First-principles data

Ni (Fm-3m), free-standing 0.56 nm diameter [111] nanowire, 14 atoms per repeat by RPBE on rescaled PBEsol geometries (remark: a lower magnetic state may have been missed) => largest local magnetic moment on any atom 0.84 μ_B, lowest signed atom-resolved magnetic moment (positive along the largest moment) 0.71 μ_B, summed site magnetic moments Σm_i per 14-atom cell 11.04 μ_B
MFM capacitor at 0 V (ferroelectric: Pca21 Hf0.5Zr0.5O2 (111), both electrodes: Pt (111)), 6 cation planes thick, ordered alloy, fcc Pt strained to fit the film, abrupt single-domain model, polarization counted from cubic fluorite, with Al in place of all the outermost cations and 1/2 O removed for each outermost cation at its top interface, polarized away from the top interface, at the interface that the polarization points toward by r²SCAN+rVV10 (remark: not checked against measurements; an electrode reconstructed) => interfacial O–Pt contact density (O in the film, Pt in the electrode) 6.6 per nm², length of the shortest contact between oxygen in the film and platinum in the electrode 2.06 Å, mean separation of film O and electrode Pt atoms in contact across the interface 2.13 Å, interfacial Hf–Pt contact density (Hf in the film, Pt in the electrode) 13.3 per nm², length of the shortest contact between hafnium in the film and platinum in the electrode 2.82 Å, mean separation of film Hf and electrode Pt atoms in contact across the interface 3.26 Å
hydroxylated hexagonal (wurtzite) ZnO(10-10) with terminal OH at 3.0, bridging OH at 3.0 and H2O at 3.0 per nm², surface Zn atom (bonded to 3 O, and to S of the adsorbate; 1.4 Å below the adsorbate-free surface's top heavy atom) beside reacted EtSH (split into C2H5S (on Zn) and H2O (with OH from the slab, with no bond to the surface)), θ = 0.75 nm⁻² by r²SCAN+rVV10 (remark: other products may be lower) => shortest Zn–O bond length 1.95 Å, longest Zn–O bond 2.04 Å, zinc–sulfur bond distance to the adsorbate 2.28 Å
tantalum disilicide (P6222), Be impurity, chemical-potential range limited by precipitation of the pure elements or by vacancies forming spontaneously, without other compounds as competing phases by PBEsol on r²SCAN geometries (remark: the same calculation in r2SCAN missed its lab check) => Q (V_Si mechanism, equilibrium, Ta-rich, from the most stable site) 2.43 eV, equilibrium activation energy Q for diffusion via Si vacancies in the Si-rich limit, measured from its lowest-energy site 3.30 eV
clean Si(111) 2×2 adatom reconstruction, gain peak (mostly the Si-H stretch of SiH bonded to two Cl and Si) in the infrared difference spectrum (after less before, reacting groups only, field normal to the surface, 20 cm-1 line width) of the step SiH2Cl2(g) → SiHCl2* + H* (at an adatom and the nearest rest atom (bare Si and bare Si)), 1.5 nm² supercell by r²SCAN+rVV10 (remark: not checked against measurements; the product may have lower forms) => gain in integrated IR intensity per cell, taken as that of one line of matching height 24 km/mol
bare NiAl(110), ordered monolayer of the carboxylic acid C13H10O2 (R-COOH → RCOO* + ½ H2, R = biphenyl-4-yl), 3.46 molecules per nm², 2 per cell by BEEF-vdW on rev-vdW-DF2 geometries (remark: not checked against measurements) => reaction energy per molecule relative to the uncoated surface and gas-phase molecules (negative = favorable) -1.88 eV, work function of the bare surface 4.89 eV
a single Ir adatom at a close-packed step of V(110) by PBEsol (remark: the same calculation in r2SCAN+rVV10 missed its lab check on metal adatoms) => atomic adsorption energy at the ascending step edge, relative to the free atom (negative if bound) -9.441 eV
CH3 on the Co/Si-terminated (100) surface of CoSi at an initial CO coverage of 3.4 nm⁻², 1.17 nm² surface supercell by optB88-vdW//rev-vdW-DF2 (remark: the same calculation in rev-vdW-DF2 missed its lab check on clean surfaces) => adsorption energy E_ads (negative = bound) -2.44 eV, weakening of adsorption relative to the clean surface (positive if weaker) -0.20 eV
unpassivated (110) face of rutile-structured SnO2, ordered monolayer of the amine C8H19N (R-NH2 → RNH2*, R = octyl), grafting density 3.11 molecules/nm², 2 per simulation cell by rev-vdW-DF2 (remark: not checked against measurements; sensitive to the slab's thickness) => reaction energy per molecule relative to the uncoated surface and gas-phase molecules (negative = favorable) -2.34 eV, ΔE_rxn per unit area (vs uncoated surface + gas, negative if exothermic) -7.3 eV/nm²
gaseous Fe(CO)4(OH2), name: aquatetracarbonyliron by binary-encounter-Bethe (BEB) theory on G0W0 levels//ωB97X-D3(BJ) (remark: not checked against measurements) => electron-impact TICS at 50 eV 16.4 Å², electron-impact TICS at 70 eV 18.4 Å², electron-impact TICS at 100 eV 19.0 Å², electron-impact TICS at 200 eV 16.7 Å², electron-impact TICS at 500 eV 10.7 Å², electron-impact TICS at 1000 eV 6.72 Å²
the reaction Si3H8* → SiH3SiH2SiH2* + H* on Si-terminated Mo3Si(110) precovered with 14.8 F per nm², 1.35 nm² cell by rev-vdW-DF2 (remark: this method missed its lab check on clean surfaces' barriers; the layer has a lower arrangement that the search missed; the surface itself rearranges; counts from the reactant's rearranged layer; the top may be too high, as its layer is in a higher form than the reactant's; may include a further rebuilding of the surface; it binds differently on the clean surface) => coverage-induced shift of the transition-state energy from its clean-surface value, both relative to the gas phase 2.12 eV
free-standing α-Al2O3(01-12) slab (corundum, R-3c) with 8 cation layers, orientation referred to a 4.8 × 4.8 × 13.0 Å cell, 2×2 in-plane repeat, clean slab, 2 Mg replacing Al and 1 O vacancy per 97 Å² lateral cell, dopants in the second cation plane by r²SCAN+rVV10 (remark: not checked against measurements; includes a move of the O vacancy to the surface) => solution energy (taking up rock-salt MgO and giving off corundum) 0.679 eV per Mg, Δ(E_vac,near − E_vac,far) on doping (faces near to and far from the dopants) -0.19 eV
CH3OH* → CH2OH* + H* on EtCp-precovered Ru(10-15) (1.8 EtCp/nm²), 1.69 nm² surface supercell by rev-vdW-DF2 (remark: not checked against measurements) => reaction energy at infinite separation of the adsorbed species -0.44 eV
aqueous-phase scission of the indium–antimony bond in In(OH)2(H2O)-SbH2 (a molecular model for InSb) by HBr, 3 additional explicit water molecules, 1 M pre-associated etchant, alternative to the lowest pathway found, incoming group binds to the metal first by PBE0-D3(BJ)/SMD//B3LYP-D4 (remark: this method missed its lab check; the metal has fewer neighbors than in many solids, so may react far more easily than its film; the metal may hold too few waters; ωB97M-V's barriers on metals are below measured ones) => Gibbs free energy of activation ΔG‡ at 25 °C for the greatest climb from the reactants or any previously reached minimum 137.5 kJ mol⁻¹
Ti(C6H6)* → Ti* + C6H6* on the Si/Ti-terminated (0001) surface of Ti5Si3 by RPBE//rev-vdW-DF2 (remark: the program warned about an electronic state) => forward barrier E_a,fwd, referenced to the adsorbed reactant 1.05 eV
gaseous NbO2(OH), name: hydroxodioxoniobium by binary-encounter-Bethe (BEB) theory on G0W0 levels//ωB97X-D3(BJ) (remark: not checked against measurements) => maximum total electron-impact ionization cross section 10.0 Å², electron ionization (EI) cross-section peak energy 90 eV
dimerized Si0.5Ge0.5(100)-(2×1) with all dimer atoms singly capped by chlorine, etch step (*Si)2GeCl2 + HCl(g) → (*Si)GeCl3 + *SiH (HCl breaking the Ge-Si back bond; once the site has reacted with 1 HCl), cleavage of the 2.43 Å bond of the Ge initially coordinated by Cl at 2.17 and 2.19 Å and Si at 2.41 and 2.43 Å, cell area 1.22 nm² by transition-state theory on HSE06-D3(BJ)//r²SCAN+rVV10 with a ωB97M-V cluster correction (remark: r2SCAN+rVV10 missed its lab check on barriers; includes the strain of a crowded layer; one random arrangement of the alloy) => log10 of the elementary-step rate per free surface site in s⁻¹ from the gas at p = 1 Torr and T = 25 °C -31.0, log10 of the elementary-step rate per free surface site in s⁻¹ from the gas at p = 1 Torr and T = 250 °C -16.5, log10 of the elementary-step rate per free surface site in s⁻¹ from the gas at p = 1 Torr and T = 600 °C -8.7, log10 of the rate constant in s⁻¹ for reaction from the adsorbed state at 25 °C -25.1, log10 of the rate constant in s⁻¹ for reaction from the adsorbed state at 250 °C -9.5
α-quartz SiO2 (P3221), C on O's site next to interstitial K, net spin 1 μB at charge +2 and 2 μB at charge +1, in a metastable form at charge +1 by DD-r²SCAN (remark: it has rearranged away from the named sites) => (+2/+1) level relative to the valence band maximum 3.01 eV, (+2/+1) level's depth below the conduction band minimum 7.57 eV
an extra O atom in amorphous Ta50N32O18, in one cell, at the highest saddle of the easiest endless path, with nearby atoms Ta 1.94, Ta 2.01, Ta 2.10 Å away, without zero-point energy by PBEsol on rescaled r²SCAN geometries (remark: not checked against measurements; a most stable site has a host atom moved to another place, and a lower one may have been missed; exchange with the host's own atoms wasn't searched, and may be easier; for H in metallic glasses such barriers are mostly above the measured ones; a learned potential made the glass) => activation energy for diffusion 2.88 eV
zinc-blende GaAs (F-43m), Si on Ga's site next to a vacancy of Ga, charge -1, spin 1/2, about C1 symmetry, nucleus: As with 3 Ga at 2.42 to 2.46 Å, 3.6 Å from the atom with the most spin by DD-PBE0 on HSE06 geometries => eQV_zz/h at the ⁷⁵As nucleus -39.8 MHz, atomic spin population (Voronoi partitioning) 0.101 electrons
In-Ga-Zn oxide (amorphous, 5:1:6 metal atomic ratio), O atom (bonded to 3 In; 2.86 Å from the defect) at interstitial H (charge -1; as H on metal; nearest metals Zn at 1.6 Å, In at 2.0 Å, In at 3.3 Å, In at 3.3 Å and Zn at 3.4 Å) by HSE06 on r²SCAN geometries (remark: such values missed their lab check; a learned potential made the glass; usually not the lowest form at this charge) => ¹⁷O quadrupole coupling constant (C_Q) 5.65 MHz
bare Au(111) surface, Si atom (in C3H9Si; bonded to 3 C, and to Au of the surface) of the adsorbed product of the step SiMe3(NMe2) → SiMe3* + NMe2*, θ = 0.86 nm⁻² by PBEsol ΔSCF on r²SCAN+rVV10 geometries (remark: not checked against measurements; the real surface's full reconstruction is left out; the product may have lower forms) => core-level Si 2p3/2 binding-energy shift (relative to Si bonded to N and 3 C in gaseous SiMe3(NMe2), after adding the adsorbate-free surface's work function) -1.11 eV
single Mn atom on suspended pristine single-layer h-BN, 2% biaxial tension applied, adsorbed state, relaxed by r²SCAN+rVV10 => Bader partial charge of manganese 0.05 e, Hirshfeld magnetic moment of Mn 5.01 μ_B, total magnetic moment 5 μ_B, d_min(Mn–N) 3.49 Å, d_min(Mn–B) 3.57 Å
ordered Hf0.5Zr0.5O2 (Pc), Ga–W defect pair (GaHf–WHf), polar orthorhombic phase, Hf and Zr in alternate (001) planes, charge 0, spin 1/2, about C1 symmetry, nucleus: O with 1 Ga at 2.07 Å, 2 Zr at 2.17 to 2.32 Å and 1 W at 2.21 Å, 2.21 Å from the atom with the most spin by r²SCAN on HSE06 geometries (remark: in a test radical the isotropic part was over 25% off the all-electron value) => ¹⁷O isotropic hyperfine coupling constant -4.79 MHz, anisotropic ¹⁷O hyperfine coupling constant b (A∥ = a + 2b) -3.96 MHz
monoclinic HfO2(-111) ALD starting surface with 2.3 terminal hydroxyls and 2.3 bridging hydroxyls (OH) per nm², reaction O-H* + Cu(hfac)2 → O-Cu(hfac)* + Hhfac (first ligand exchange), surface cell area 1.31 nm² by rev-vdW-DF2//r²SCAN+rVV10 (remark: not checked against measurements) => reaction energy ΔE, separated reactants → separated products -0.08 eV, reaction energy ΔE, separated reactants → separated products, at the most favorable site found -0.13 eV, product-complex energy relative to the separated reactants (products adsorbed, not yet desorbed) -0.96 eV, product desorption energy 0.88 eV
bare GaN(10-10), surface Ga atom (bonded to 4 N, and to Al of the adsorbate; 1.1 Å below the adsorbate-free surface's top heavy atom) beside reacted AlMe3 (split into CH3Al (on Ga and N) and 2 × CH3 (on Ga)), coverage 1.01 per nm² by PBEsol ΔSCF on r²SCAN+rVV10 geometries (remark: its lab check passed, but had no case like this; its calibration, in a metal, may not carry over; other products may be lower) => Ga 2p3/2 core-level binding energy (CLBE, from the surface's pre-adsorption vacuum level, aligned to one measured peak) 1121.69 eV
adsorbed OCFO on Ir(100) by RPBE//rev-vdW-DF2 (remark: the same calculation in rev-vdW-DF2 missed its lab check) => ΔE_form (ref. H2O(g), CH4(g), HF(g), H2(g)) 2.46 eV
a-Ga-Zn-O (cation ratio Ga:Zn = 5:1), O atom (neighbours Ga at 1.82 Å (which has 4 O), Ga at 1.84 Å (4 O), Zn at 1.99 Å (4 O)), quenched sample no. 5, free of defects by LAK ΔSCF on r²SCAN geometries (remark: not checked against measurements; a learned potential made the glass) => E_B(O 1s) − ⟨E_B(O 1s, defect-free film)⟩ 0.03 eV
bare W(110) surface, Cl atom (bonded to Zr, and to W of the surface; one of 3 alike) of intact adsorbed ZrCl4, θ = 0.88 nm⁻² by r²SCAN+rVV10 (remark: partly dissociated, with a bond stretched by over 18%) => Cl-Zr bond distance 2.51 Å, chlorine–tungsten bond distance to the surface 2.56 Å, z − z(top heavy atom of the adsorbate-free surface) 2.6 Å
rock-salt lead selenide, As interstitial (As(i)) by HSE06 (remark: a lower state may be missing; spin-orbit coupling matters here, and is left out; a charge may not be stable; this method missed its lab check) => (+3/+1) level relative to the valence band maximum 0.20 eV, (+3/+1) level's depth below the conduction band minimum 0.52 eV
a shorted capacitor of tetragonal (P4mm) PbTiO3 (001) between Pt(001) electrodes, 17 cation planes thick, ending in PbO, fcc Pt strained to fit the film, abrupt single-domain model, with Ba in place of all the outermost cations at its top interface, polarized toward the top interface, planes counted from the interface that the polarization points away from by r²SCAN+rVV10 (remark: not checked against measurements) => average Bader charge of the cations in cation plane 1 1.41 e, average Bader charge of the cations in cation plane 2 2.30 e, average Bader charge of the cations in cation plane 3 1.43 e, average Bader charge of the cations in cation plane 4 2.30 e, average Bader charge of the cations in cation plane 5 1.43 e, average Bader charge of the cations in cation plane 6 2.30 e
bare (0001) face of beta-Si3N4, F atom (bonded to C; F-C 1.30 Å; one of 2 alike) of intact adsorbed hexafluorobutadiene, θ = 0.67 nm⁻² by PBEsol ΔSCF on r²SCAN+rVV10 geometries (remark: not checked against measurements; the surface is metastable, as it has a lower form; at best metastable, as a reacted form is lower; less sure, as electrons probably drifted into a level that the hole pulls down) => F 1s binding energy shift with respect to the F–C (1.31 Å) F of the free C4F6 molecule 0.16 eV